Computed values

At the PET-OMat-S (machine-learned potential) level, Cu3AsS4 (P-43m) (-1% [110] uniaxial strain) shows a lowest zone-center optical phonon frequency (negative if imaginary) of 75.58 cm-1.

At the r2SCAN level, Ru2CuAl3 (Cmmm) (at 7.5 GPa) shows a longest Al–neighbour distance in the first coordination sphere of 3.018 angstrom and a volume strain εV of -3.576 %.

At the SOGGA level, Ra2LaBiO6 (R-3) shows a static k value of 27.6.

At the r2SCAN level, HfPbO4 (Pmmm) shows an atomic volume of 13.3 Å³/atom.

According to LAK, VTaCB (P-6m2) has a mean density of states in a window of roughly ±0.2 eV centred on EF of 0.321 states/eV per atom and a mean Fermi speed of 4.447 10⁵ m/s.

At the r2SCAN level, Mg2BeHg3Se3Te3 (Cm) shows a calculated band gap Eg of 0.58 eV.

At the r2SCAN level, Hf2TaW2N5 (P3m1) (in the Ti2TaW2N5 lattice) shows a mean density of states in a window of roughly ±0.2 eV centred on EF of 0.246 states/eV per atom.

According to HSE06, NbMoCN (R3m) (2.5 GPa) has a mean density of states in a window of roughly ±0.2 eV centred on EF of 0.279 states/eV per atom and a mean Fermi speed of 6.797 10⁵ m/s.

According to r2SCAN, Cd2Zn4SeS5 (P1) (+1% [001] uniaxial strain) has a lowest zone-center optical phonon frequency (negative if imaginary) of 51.66 cm-1, an average high-frequency dielectric constant of 5.644 and a long-wavelength refractive index n∞ averaged over polarisation directions of 2.376.

According to PBEsol, NaAlNH (P63mc) has a stiffness matrix element C13 of 28.26 GPa, a stiffness matrix element C33 of 108.2 GPa, a stiffness matrix element C44 of 40.69 GPa, a Hill-averaged Poisson ratio of 0.220, a polycrystalline longitudinal sound velocity of 8.155 km/s and a polycrystalline transverse sound velocity of 4.884 km/s.

At the SG4 level, LaPdTe (P-6m2) shows a formation enthalpy of -1.21 eV atom⁻¹.

At the HSE06 level, LiGeP (R3m) shows a calculated band gap Eg of 1.48 eV.

At the rVV10 level, HfPt3S8 (P-3m1) (+1.5% biaxial strain in the (0001) plane) (remark: without LO-TO splitting) shows a maximum zone-center phonon frequency (no LO-TO splitting) of 316 cm-1.

At the r2SCAN level, ZnAlPSe (R3m) (+1.6% biaxial strain parallel to (0001)) shows a strain energy Es of 5.575 meV per atom and a mean in-plane stress (negative in compression) of 2.598 GPa.

At the r2SCAN level, AgInC4N4 (P-43m) shows an atomic volume of 26.3 Å³/atom.

At the MACE-MPA-0 (machine-learned potential) level, SnGe7Si4 (P1) shows a lowest zone-center optical phonon frequency (negative if imaginary) of 71.96 cm-1.

According to non-SCC DFTB (tight binding), 27R-SiC (uniaxial ε_[1-100] = +3%, ε⊥ = 0) has a strain energy Es of 11.80 meV per atom and a stress along the uniaxial loading direction (positive for tension) of 10.60 GPa.

According to r2SCAN, TaTi3C4 (Cmmm) has a mean density of states in a window of roughly ±0.2 eV centred on EF of 0.215 states/eV per atom.

According to r2SCAN, Ca2Os2Ge2C (C2/m) (in the Ca2Fe2Ge2C lattice) has a lowest zone-center optical phonon frequency (negative if imaginary) of 121.8 cm-1.

At the PBEsol level, Ba2Ga2O5 (Imma) shows a lowest zone-center optical phonon frequency (negative if imaginary) of -152.2 cm-1.

At the PBEsol level, MgPb3S4 (P3m1) shows an atomic volume of 30.3 Å³/atom.

At the PBEsol level, ZnGa2GeN4 (Pm) (in the ZnAl2GeN4 lattice) (remark: without LO-TO splitting) shows a maximum zone-center phonon frequency (no LO-TO splitting) of 798 cm-1.

At the r²SCAN+D3(BJ) level, Se2S (C2) (+1% biaxial strain in the (010) plane) (remark: doubtful: it relaxed to a cell whose proportions differ from the given one's by over 8%; without LO-TO splitting) shows a maximum zone-center phonon frequency (no LO-TO splitting) of 332 cm-1.

At the r2SCAN level, wurtzite ZnO (P63mc) shows a length of lattice vector a of 3.235 angstrom, a c lattice constant of 5.212 angstrom, a ρ of 5.721 g/cm^3, a mean NN distance of 1.970 angstrom, a d_min(Zn–first shell) of 1.970 angstrom and a longest Zn–neighbour distance in the first coordination sphere of 1.978 angstrom. Measurements on ZnO (P63mc) find a = 3.24, c = 5.18 Å (298 K) and a density of 5.675 g/cm³ (wurtzite, 298 K, X-ray).